* TaC [No. 225], N randomly substituted for C, C-site fraction 12%, overall site fraction 5.8/100, no phonons, direction-averaged: LDA + Kubo-Greenwood on PBEsol geometries (remark: not checked against measurements) residual resistivity 12.6 μΩ cm, residual resistivity per defect concentration 2.2 μΩ cm per % of sites
* amorphous InGaZnO4 (cooled at 270 K/ps), O atom (of a hydroxyl; neighbours Zn at 2.05 Å (which has 4 O), Ga at 2.06 Å (5 O), In at 2.59 Å (6 O); H at 0.976 Å; 0.98 Å from the defect) at interstitial H (charge +1; as a hydroxyl; nearest metals Ga at 2.4 Å, Zn at 2.5 Å, Zn at 2.6 Å, In at 2.9 Å and Zn at 2.9 Å): r²SCAN ΔSCF (remark: a learned potential made the glass; includes a lasting rearrangement of the glass; without the cell's charged background, about 0.2 eV higher per unit of positive charge) core-level O 1s binding-energy shift (relative to its element's mean in the defect-free film) 1.75 eV
* otherwise hydrogen-covered silicon (110) face, band of the bend of SiH bonded to Ge and two Si (2 modes per cell) at the reacting site after the step SiH2Cl* → SiH* + HCl(g) (at two bonded surface atoms (Ge-SiH2Cl and Ge-H)), slab model with a cell area of 1.3 nm²: r²SCAN+rVV10 (remark: the product may have lower forms) harmonic wavenumber of the band's lowest mode 624 cm-1, harmonic wavenumber of the band's highest mode 641 cm-1
* amorphous In-Zn oxide (In:Zn = 2:1), O atom (bonded to 3 In; to 4 In without the defect; 3.97 Å from the defect) at interstitial H (charge -1; as H on metal; nearest metals In at 1.9 Å, In at 1.9 Å, In at 3.0 Å, In at 3.1 Å and In at 3.4 Å): LAK on r²SCAN geometries (remark: such values missed their lab check; a learned potential made the glass; the structure isn't a minimum in HSE06; usually not the lowest form at this charge) quadrupole coupling C_Q of ¹⁷O -2.19 MHz
* gaseous Al(NEtMe2), name: (ethyldimethylamine)aluminium: ωB97M-V without VV10//ωB97X-D3(BJ) (remark: not checked against measurements) mean static electronic polarizability 21.6 Å³
* α-quartz SiO2 [P3221], vacancy of Si next to interstitial H, charge +1, C1 symmetry, local vibrational mode: the 2nd highest of 3 found about its light atoms, mainly a stretch of O-O: RPBE at r²SCAN's lattice (remark: its lab check passed, but had no case like this; further local modes may be missing; may depend on the cell's size and k-points) harmonic wavenumber 1567 cm-1
* reaction Mo(C2H4)Cp2Cl* → MoCp2Cl* + C2H4* on Mo(110): harmonic transition-state theory on r²SCAN+rVV10//rev-vdW-DF2 (remark: the same calculation in rev-vdW-DF2 missed its lab check on barriers) log10 of the forward rate constant in s⁻¹ (200 °C) 6.7, log10 of the forward rate constant in s⁻¹ (300 °C) 7.8, log10 of the forward rate constant in s⁻¹ (400 °C) 8.6, log10 of the backward rate constant in s⁻¹ (300 °C, per site at unit coverages) 8.0
* process RhOI2(g) + e⁻ → RhI2(g) + O⁺(g) + 2e⁻: B2GP-PLYP-D3(BJ)//ωB97X-D3(BJ) (remark: not checked against measurements; a ground state's spin is unsure) thermochemical threshold energy at 0 K 18.00 eV
* reaction TaI5(g) + 13/8 Si2Cl6(g) + 39/8 H2(g) → TaSi2(s) + 5/4 SiI4(g) + 39/4 HCl(g): ωB97M(2) with measured sublimation enthalpies and rev-vdW-DF2's formation energy of the solid (remark: the same calculation in ωB97M-V missed its lab check) reaction enthalpy at 298 K 5.72 eV
* gas-phase reaction [Sr(NEtMe)2]2 → 2 Sr(NEtMe)2: a collision-limit estimate on ωB97M(2)//PBE0-D3(BJ) (remark: not checked against measurements) log10 of an upper bound on the high-pressure rate constant in s⁻¹ (200 °C) -8.0, log10 of an upper bound on the high-pressure rate constant in s⁻¹ (300 °C) -3.2, log10 of an upper bound on the high-pressure rate constant in s⁻¹ (400 °C) 0.2
* bare Ir(111) following chlorine adsorption, 7.9 × 10¹⁴ cm⁻² Cl added, in-plane supercell area: 0.76 nm2: r²SCAN+rVV10 (remark: from a provisional projection) mean Cl-Ir ICOHP (added Cl bonded to 3 Ir, in an fcc hollow) -1.98 eV, mean Cl-Ir bond order ICOBI (added Cl bonded to 3 Ir, in an fcc hollow) 0.29
* aqueous [Ca(HPO4)(H2O)7], dodecahedral, singlet, ligand bound by 1 phosphoryl O, protonated at phosphoryl O; ligand, in any protonation state: phosphate: B3LYP-D4/C-PCM with no outer waters O-H bond length of the most positive H 0.969 Å, zero-point energy 513.9 kJ/mol, coordination number of Ca 8
* In(NMe2)3 adsorbed on hydroxylated α-Al2O3(0001), with 15.3 bridging OH per nm², molecular adsorbate, areal density 0.73 nm⁻²: r²SCAN+rVV10 (remark: not checked against measurements; counts from the monomer, though the vapour can be largely dimers) adsorption energy (negative if bound) -2.33 eV
* interstitial S inside the layer in free-standing monolayer MoSSe (Janus 2H): rev-vdW-DF2 most stable charge with Fermi level in mid gap 0.00 e
* N3≡Ga• dangling bond near the SiO2/GaN polar-face interfaces, 0.7 Å into the GaN from interface 1, the Ga face, (0001), of GaN against SiO2, total charge 0, reaction: among the atoms of Ga• + HF, a step that breaks N-Ga, Ga-F and O-H and forms Ga-H, Ga-F and Ga-O: HISS (remark: one path at one site in one model; not checked against measurements) energy of the initial state relative to the neutral dangling bond alone and HF in the gas -1.35 eV, energy of the final state relative to the neutral dangling bond alone and HF in the gas -0.07 eV, reaction energy from separated reactants to separated products 0.56 eV
* La substituting for Zr in a TiN(001)/monoclinic ZrO2(010)/TiN(001) stack carrying 5.5 extra O atoms per nm², in the m-ZrO2 dielectric, 5.9 Å from the terminating plane of the electrode at interface 1, first shell of 7 O, density per area 9.2×10¹³ cm⁻²: DFT-r2SCAN (remark: one site in one model) charge state at the electrode's Fermi level -1 e, number of Bader electrons that the electrode gains from the defect -0.28, Bader charge of the La atom 2.14 e, length of the La atom's shortest bond, to O 2.21 Å
* gaseous WCl5(OEt), name: pentachloro(ethoxo)tungsten: binary-encounter-Bethe (BEB) theory on Hartree-Fock orbitals with an ωB97M-V threshold (remark: not checked against measurements; Hartree-Fock's electronic state may differ from DFT's) total electron-impact ionization cross section at 12 eV 0.169 Å², total electron-impact ionization cross section at 15 eV 2.20 Å², total electron-impact ionization cross section at 20 eV 7.84 Å², total electron-impact ionization cross section at 30 eV 16.1 Å², total electron-impact ionization cross section at 50 eV 23.2 Å², total electron-impact ionization cross section at 70 eV 24.8 Å²
* amorphous oxide with a metal composition of In:Ga:Zn = 2:2:1, 28 Ga atoms, pristine, quenched model 7: LAK on r²SCAN geometries (remark: such values missed their lab check; a learned potential made the glass) mean size of the quadrupole coupling C_Q of ⁷¹Ga (over all) 16.2 MHz, mean size of the quadrupole coupling C_Q of ⁷¹Ga (over the 18 bonded to 4 O) 17.3 MHz, mean size of the quadrupole coupling C_Q of ⁷¹Ga (over the 9 bonded to 5 O) 15.2 MHz
* cubic BAs [F-43m], P on B's site: DFT-HSE06 highest stable charge 2 e, lowest stable charge 0.00 e
* Al [No. 225], substitutional Cu-Cu pair on Al sites, 108-site supercell, pair separation 2.89 Å, lattice-site separation 2.82 Å, 4 common host neighbors: RPBE on rescaled r²SCAN geometries (remark: the same calculation in r2SCAN missed its lab check on indium's pairs in Cu and Ag; takes r2SCAN's k-mesh correction, which is too large for this functional; may not be converged with the k-mesh) binding energy (positive if they attract) 0.067 eV
* dissociation of adsorbed HCN into adsorbed CH and N on the Al/Rh-terminated RhAl(110) surface: r²SCAN+rVV10//rev-vdW-DF2 (remark: the same calculation in rev-vdW-DF2 missed its lab check) activation barrier from the adsorbed reactant 1.95 eV, energy of the transition state relative to the gas-phase reactant 0.39 eV
* gas-phase dissociation In(CH2SiMe3)Cl2 → In(CH2SiMe3)Cl + Cl: B2GP-PLYP-D3(BJ)//ωB97X-D3(BJ) (remark: not checked against measurements) bond dissociation energy at 0 K 3.86 eV
* gaseous MoCl2Br3⁺, singlet, cation of: tribromodichloromolybdenum: ωB97X-D3(BJ) (remark: a ground state's spin is unsure) largest Br-Mo-Cl angle 149 degrees, Cl-Mo-Cl angle 86 degrees
* the gas-phase reaction MoH2Cp2 + Si(OH)(NH2)3 → MoH2(OSi(NH2)3)Cp + CpH, second reactant: a molecular model of a silanol on nitride; surface modeled: silicon nitride: PW6B95-D3(BJ)//ωB97X-D3(BJ) (remark: not checked against measurements) activation enthalpy at 298 K (from separated reactants, singlet path) 160.5 kJ/mol